DFT results

Compound  Symmetry  Case  Functional  Remark  Result
CH4(ads) on CH3-precovered Rh(211) with a CH3 areal density of 7.5 × 10^14 cm⁻²  -  periodic surface cell of 1.07 square nanometres  r2SCAN+rVV10//rev-vdW-DF2  the same calculation in rev-vdW-DF2 missed its lab check on clean surfaces; the slab's lower magnetic state isn't used  binding energy to the surface (negative if bound) -0.13 eV; adsorption energy difference from the bare surface (positive if weaker) 0.23 eV
4H-SiC  -  C-Ga pair (CSi–GaSi), 4H polytype, charge 0, spin 1/2, on the hexagonal site of Si and the quasi-cubic site of Si, about Cs symmetry, nucleus: C with 4 Si at 1.89 Å, 6.3 Å from the atom with the most spin, mean of 2 alike  HSE06  -  ¹³C Fermi contact term a 3.32 MHz; dipolar ¹³C hyperfine coupling constant T (A∥ = a_iso + 2T) 3.08 MHz; Voronoi atomic spin population ρ 0.026 electrons; s-orbital spin population in the atom's PAW sphere 0.001 electrons; Np↑ − Np↓ in the atom's PAW sphere 0.017 electrons
H-covered Ru(10-10) at a coverage of 8.7 H atoms/nm², starting from the clean surface  -  reaction 1/2 H2(g) → H(surface), in-plane supercell area: 0.92 nm2  rev-vdW-DF2//r2SCAN+rVV10  r2SCAN+rVV10 missed its lab check; its electronic state is in doubt; r2SCAN+rVV10's magnetism here may be an artefact  mean energy of reaction for building up this coverage from zero -0.58 eV; mean ΔE_rxn from 6.5 nm⁻² up to this coverage -0.60 eV
aqueous complexation reaction Mn(NO3)(H2O)5⁺ + NO3⁻ = Mn(NO3)2(H2O)4⁰ + H2O  -  ligand, in any protonation state: nitrate  ωB97M-V/SMD//B3LYP-D4 with 12 explicit outer waters  this method missed its lab check; the method's mean absolute error on like measurements is 2.5 log units  log10 of the stability constant at 25 °C 2.1; standard-state reaction Gibbs free energy (25 °C) -12.0 kJ mol⁻¹
Re at an Ta site in a-TaC  -  arithmetic mean over sites  r2SCAN  a learned potential made the glass  Bader effective charge of Re, positive for electron loss 0.57 e; Bader volume of Re 16.3 Å³; on-site magnetic moment of Re 0 μ_B; nearest-neighbour distance from Re 2.08 angstrom
clean Si(001)-2×1  -  band of the umbrella of GeH3 bonded to Si (one mode per cell) at the reacting site after the step GeH4(g) → GeH3* + H* (at the two atoms of one dimer (bare Si and bare Sn)), 2.4 nm² cell  PBEsol  not checked against measurements; the product may have lower forms  IR intensity per cell with the field normal to the surface 61 km/mol
solid Sn(C7H11N2)2 (C7H11N2 has SMILES CN(C)Cc1ccc[n-]1)  -  molecular solid crystallizing in P21/c, primitive cell containing 4 formula units  PBE0-D4//rev-vdW-DF2  the same calculation in rev-vdW-DF2 missed its lab check on differences between like compounds  subl. enthalpy (298 K) 117.1 kJ mol⁻¹
hafnon (HfSiO4)  -  Hf-site Bi (BiHf), charge +1, atom: Bi with 8 O at 2.14 to 2.28 Å, part of the defect  HSE06 ΔSCF on r2SCAN geometries  such values missed their lab check, which had only other elements; the frozen core may make Bi's shifts too large  Bi 4f XPS chemical shift vs. Bi on the Hf site (q = -1) 2.45 eV
rearranged form of fluorinated α-Al2O3(1-102), with terminal F and bridging F, after adsorbing 1.6 HF per nm²  -  in-plane supercell area: 1.22 nm2  r2SCAN+rVV10  a rebuilt layer, which a real surface needn't reach  Q_Bader (mean) of added H bound to 1 O 0.62 e; mean H-O bond distance for added H coordinated to 1 O 0.963 angstrom
Ir  Fm-3m  brittle cleavage along a (111) sheet of Ta solutes occupying Ir lattice sites, 1 Ta per 4 primitive in-plane unit cells (planar density 3.91 × 10¹⁴ cm⁻²), electrically neutral cell, fracture plane between layers initially 2.22 Å apart  RPBE on rescaled r2SCAN geometries  the same calculation in r2SCAN missed its lab check  change in relaxed ideal work of fracture per Ta atom (energy at the new surface minus that in the bulk, negative if embrittling) 0.39 eV; relative change in relaxed work of separation with respect to the pure crystal 5.8 %
transition state of oxygen in-diffusion at the Co–Si-terminated CoSi2(110) surface  -  O coverage 1.2 × 10¹⁴ cm⁻², lowest-energy adsorption site ↔ lowest-energy subsurface site no deeper than 2.15 Å  rev-vdW-DF2  -  h_O above the clean-surface top atomic plane -1.24 angstrom; nearest O–Si separation 1.71 angstrom; nearest O–Co separation 1.86 angstrom; AIM atomic charge q_O -1.57 e
WC  P-6m2  Ga solute, Δμi ≤ 0 and vacancy E_f ≥ 0 as the only bounds on the rich limits, no limits from other compounds  RPBE on r2SCAN geometries  not checked against measurements  equilibrium activation energy for diffusion by the interstitial mechanism, relative to its most stable site (W-rich limit) 5.41 eV; equilibrium activation energy for diffusion by the interstitial mechanism, relative to its most stable site (C-rich limit) 5.82 eV
CaO  Fm-3m  pure shear stress on the (110) plane in the [1-10] direction  HSE06 on r2SCAN geometries  past the first instability in r2SCAN; on a coarse k-mesh that may miss the band edges  band gap at the r2SCAN maximum stress 4.65 eV
RuO2  P4_2/mnm  brittle cleavage parallel to the (101) crystallographic plane, rutile phase  r2SCAN  this method missed its lab check; leaves out plastic flow and lattice trapping  ideally brittle (Griffith) mode I toughness, minimised over crack front orientation 1.05 MPa m^0.5; highest mode-I Griffith critical stress intensity KG among all crack-front directions 1.06 MPa m^0.5
hydroxylated m-HfO2(-111) (2.3 terminal OH and 2.3 μ-OH per nm²)  -  band of the bend of CH bonded to two C and Ru (mixed with the C-C stretch of CH bonded to two C and Ru; the highest in wavenumber of 4 such; one mode per cell) at the reacting site after the step O-H* + Ru(EtCp)(dmpd) → O-Ru(EtCp)* + Hdmpd (dmpd = 2,4-dimethylpentadienyl), slab model with a cell area of 1.3 nm²  r2SCAN+rVV10  not checked against measurements; the product may have lower forms  IR intensity per cell with the field normal to the surface 0.0 km/mol
Al3Ti  I4/mmm  freestanding 1.83-nm-thick (112)-oriented thin film, D0₂₂ structure, 8 atomic layers  PBEsol on rescaled r2SCAN geometries  functionals differ widely on its moments  g(EF), electronic density of states per atom at the Fermi level 0.518 states/(eV atom)
hydroxylated (001) surface of monoclinic ZrO2 with 7.5 bridging OH groups per nm²  -  N atom (in C6H18N3Zr; bonded to 2 C and Zr; one of 2 alike) of the adsorbed product of the step O-H* + Zr(NMe2)4 → O-Zr(NMe2)3* + HNMe2, surface concentration Γ = 0.93 nm⁻²  HSE06 ΔSCF on r2SCAN+rVV10 geometries  not checked against measurements; the product may have lower forms  binding-energy shift of the N 1s photoelectron peak relative to the N site bonded to 2 C and Zr in the gas-phase TDMAZ precursor -0.47 eV
hexagonal BN  -  Mg-Si pair (MgB–SiB), 0 charge state, lattice parameters fixed at experimental values  r2SCAN  -  Bader partial charge q on one nitrogen atom lying 2.9 Å from the defect center -2.18 e; Bader partial charge q on one nitrogen atom lying 3.1 Å from the defect center -2.29 e; average partial charge from Bader analysis of 3 boron atoms 3.3 Å away from the defect center 2.22 e; average partial charge from Bader analysis of 3 boron atoms 3.4 Å away from the defect center 2.21 e; Bader partial charge q on one nitrogen atom lying 3.5 Å from the defect center -2.27 e; Bader partial charge q on one boron atom lying 3.7 Å from the defect center 2.22 e
In–N bond cleavage in In(OH)2(H2O)-NHIn(OH)2(H2O) (a cluster model of InN) by HF2⁻ in aqueous solution  -  microsolvated by 3 extra waters, 1 mol/L etchant, metal binds the entering ligand first  LC-ωPBE-D3(BJ)/SMD//B3LYP-D4  this method missed its lab check; the change with temperature is unreliable; the metal has fewer neighbors than in many solids, so may react far more easily than its film; the metal may hold too few waters; ωB97M-V's barriers on metals are below measured ones; forms with a further bridge, which can be much lower, were left out  decadic logarithm of the Eyring–Polanyi rate per bond in s⁻¹ at 80 °C with etchant at 1 mol dm⁻³ 3.7
intermediate in the aqueous oxidation of the Si-H bond of Si(OH)3-H by H2O2 with F⁻  -  3 further explicit waters, etchant at 1 mol/L, its parts already together, multistep oxidation; at this point: adduct  B3LYP-D4/C-PCM  -  d(Si–H) for the bond to the leaving group 1.489 angstrom
S-substituted polar orthorhombic ZrO2 (Pca2_1) with S on 6.25% of the anion sites  -  homogeneous switching, Pca2_1 → Pbcm → Pca2_1 with O crossing the cation planes, stress-free Zr32O60S4 cell  r2SCAN  the same calculation in r2SCAN+rVV10 missed its lab check; real films switch at far lower fields  forward-switching intrinsic Ec, from the steepest gradient of the energy–polarization path 9.5 MV/cm; intrinsic coercive field from the maximum slope of the switching path, backward 9.4 MV/cm
a Ge dangling bond (backed by two Ge and one Si) near the interface of SiO2 on relaxed Si0.25Ge0.75(001)  -  0.5 Å into the Si0.25Ge0.75 from interface 2, total charge 0, reaction: Ge• + HCl → Ge-Cl + H  HISS  one path at one site in one model; the released atom ends up bonded, not free; an end point may not be fully relaxed; not checked against measurements  formation energy of the final state from the neutral dangling bond and gas-phase HCl -0.11 eV
AlN  -  Al-site Re (ReAl), charge +3, spin 1/2, about Cs symmetry, nucleus: Al with 4 N at 1.85 to 2.01 Å, 3.22 Å from the atom with the most spin, mean of 2 alike  r2SCAN on HSE06 geometries  -  ²⁷Al quadrupolar coupling constant 11.5 MHz; Voronoi atomic spin population ρ 0.005 electrons
amorphous InGaZnO4 (cooled at 3 K/ps)  -  H atom (neighbours In at 1.76 Å (which has 5 O), Zn at 2.22 Å (5 O); nearest O at 2.57 and 2.79 Å) at an O vacancy holding two H (charge 0; as two H on metals; the missing O was bonded to 2 In and 2 Zn; nearest metals In at 2.0 Å, Zn at 2.0 Å, Zn at 2.2 Å, In at 2.7 Å and Ga at 3.3 Å)  r2SCAN  such values missed their lab check, which had only other elements; a learned potential made the glass  C_Q(²H) 0.058 MHz; quadrupolar asymmetry parameter ηQ 0.15